Computed values

Q: What does r²SCAN give for Cu2AgNaSe2 in P4mm?
A: The calculated band gap is 0.19 eV.

Q: What does r²SCAN give for Al4Co4Fe5Ti3 in P-43m?
A: The net moment is 0.25 μB per atom.

Task: estimate the PBEsol result for Ni4RhTe4 in Fm-3m.
Answer: volume 19.9 Å³ per atom

Q: What does r2SCAN+rVV10 give for LiNaRb2Te2 in Pccm?
A: The net moment is 0.00 μB per atom.

Task: estimate the r2SCAN+U result for Rb2Mn2O9Se2 in R3m.
Answer: net moment 0.00 μB per atom

Q: What does r²SCAN give for Sc3Be4Ge4 in P-3m1?
A: The net moment is 0.00 μB per atom.

Q: What does r²SCAN give for GaCo2Ca2Si3 in Amm2?
A: The density is 4.34 g/cm³, the cohesive energy is 4.31 eV/atom and the states at Fermi level is 0.38 per eV per atom.

Q: What does HSE06 give for BOF in Pmn2_1?
A: The calculated least direct gap is 11.17 eV.

Task: estimate the r2SCAN0 result for antifluorite K2Te.
Answer: calculated least direct gap 3.85 eV, density 2.51 g/cm³ and energy above competing phases -186 meV/atom
In experiments on it, the density is 2.52 g/cm³ (fluorite, pycnometric).

Q: What does r²SCAN give for Co2La8Si5 in P1?
A: The volume is 26.9 Å³ per atom.

Q: What does r²SCAN give for OsMn2CaO6 in P1?
A: The calculated least direct gap is 0.47 eV.

Q: What does HSE06 give for W2BaRaO8 in I-4?
A: The net moment is 0.00 μB per atom.

Q: What does r²SCAN give for BiAuCa in P6_3mc?
A: The energy of formation is -0.78 eV per atom.

Task: estimate the r2SCAN+rVV10 result for CoCuSe2Br4 in Fdd2.
Answer: net moment 0.00 μB per atom

Task: estimate the r2SCAN+rVV10 result for KTiBr5 in R32.
Answer: energy of formation -1.51 eV per atom

Task: estimate the r2SCAN+U result for PdNiCs2Cl6 in P-3m1.
Answer: density 4.08 g/cm³